First-principles data

Crystal  Space group  Case  Theory  Remark  Result  measured
SiC  R-3m  temperature: 300, grain: 20  Boltzmann equation in r2SCAN  -  κ$_l$,avg (300 K, phonon BTE, r2SCAN) 321.42 W m⁻¹ K⁻¹; minimum over directions of the lattice thermal conductivity κ$_l$ at 300 K from r2SCAN Boltzmann transport 232.62 W m⁻¹ K⁻¹; κ$_L$,max/κ$_L$,min at 300 K (r2SCAN, BTE) 1.57; average phonon linewidth-to-frequency ratio at 300 K from the Boltzmann transport equation with r2SCAN 0.14 %; proportion of κ$_L$ due to wave-like phonon tunnelling at 300 K (Boltzmann equation, r2SCAN) 0.75 %; average lattice thermal conductivity at 300 K for a grain size of 20 nm (r2SCAN) 30.0 W m⁻¹ K⁻¹  SiC (6H, P63mc): thermal conductivity 4.9 W/(cm K) (298 K)
orthorhombic FeCo$_2$Ni$_3$Pt$_3$ (001)  Pmmm, orthorhombic  -  r2SCAN meta-GGA  -  E$_{surf}$ 2.3 J/m²  -
tetragonal Mo$_4$RuSi$_3$ (211)  I4/mcm, tetragonal  -  r2SCAN meta-GGA  -  E$_{surf}$ 2.4 J/m²  -
hexagonal NaMn$_2$Te$_3$  P6$_3$/mmc, hexagonal  -  r2SCAN meta-GGA  -  mass per unit volume 5.37 g/cm3; energy relative to the most stable decomposition products 40 meV per atom; cohesive energy E$_c$ 3.06 eV/atom; density of states at the Fermi level 0.47 per eV per atom  -
tetragonal Nd$_2$Bi  I4/mmm, tetragonal  -  r2SCAN+rVV10  -  atomic volume 32 Å³/atom  -
tetragonal LaYTi$_2$O$_5$S$_2$  I4mm, tetragonal  -  r2SCAN meta-GGA  -  mass per unit volume 4.55 g/cm3; energy relative to the most stable decomposition products 10 meV per atom; cohesive energy E$_c$ 6.60 eV/atom  -
orthorhombic HoNbO$_3$  Pma2, orthorhombic  -  r2SCAN+U  4f levels left out  theoretical smallest direct gap 1.66 eV  -
SnBiPS  Pmn21  (010) surface  r2SCAN+rVV10  -  ionization potential 4.7 eV  -